Simulation summary

[PBEsol] Ag2ZnBr4 [I-4, #82]: orientationally averaged effective hole mass (harmonic average) = 0.995 m_0, isotropic shear modulus μ (Hill approximation) = 5.87 GPa, polycrystalline Young's modulus (Hill) = 15.68 GPa, single-crystal elastic constant C11 = 23.54 GPa, single-crystal elastic constant C12 = 17.72 GPa